Simulation summary

| Compound | Case | Theory | Result |
|---|---|---|---|
| reactant complex (RC) for the ligand-exchange reaction MoO2Cl2 + Al(CH3)3 → MoO2(CH3)Cl + Al(CH3)2Cl in the gas phase | singlet state | ωB97X-D3(BJ) | Mo–Cl distance (bond broken in the reaction) 2.26 angstrom; Mayer bond order of the Mo–Cl bond broken in the reaction 1.08; Al–C distance (bond broken in the reaction) 2.06 angstrom; Mayer bond order of the Al–C bond broken in the reaction 0.66; distance between the Mo and C atoms that become bonded in the reaction 2.58 angstrom; bond order (Mayer) of the Mo–C bond formed on going from reactants to products 0.45 |
| gaseous MoCl2(CO)2⁻ | doublet, anion of: dicarbonyldichloromolybdenum | ωB97X-D3(BJ) | distance from the molybdenum centre to a ligand chlorine atom 2.378 angstrom; distance from the molybdenum centre to a ligand carbon atom 1.888 angstrom; C–Mo–C angle 75 degrees; θ_C-Mo-Cl 108 degrees; Cl–Mo–Cl angle 135 degrees |
| entrance-channel complex of the gas-phase MoOCl4 + c-(OSiH2OSiH2OSiH2) → MoO(OSiH2OSiH2OSiH2Cl)Cl3 reaction | singlet; second reactant: a molecular model of a siloxane ring of three Si; surface modeled: silica | ωB97X-D3(BJ) | Mo–Cl distance (bond broken in the reaction) 2.29 angstrom; Mayer bond order of the Mo–Cl bond broken in the reaction 1.05; Si–O distance (bond broken in the reaction) 1.68 angstrom; Mayer bond order of the Si–O bond broken in the reaction 0.92; distance between the Mo and O atoms that become bonded in the reaction 2.54 angstrom; bond order (Mayer) of the Mo–O bond formed on going from reactants to products 0.16 |
| gas-phase reaction MoOCl4 + cyclo[OSiH2OSiH2OSiH2] → MoO(OSiH2OSiH2OSiH2Cl)Cl3 | second reactant: a molecular model of a siloxane ring of three Si; surface modeled: silica | ωB97X-D3(BJ) | Mo–Cl interatomic distance for the bond that reacts in the first reactant 2.27 angstrom; MBO of the reacting Mo–Cl bond in reactant 1 1.09; Hirshfeld partial charge on the Mo atom of the first reactant 0.82 e; separation between the Si and O atoms of the second reactant's reacting bond 1.64 angstrom; BO_Mayer(Si–O) of the reacting bond in reactant 2 1.11; Si Hirshfeld charge (reaction site, second reactant) 0.51 e |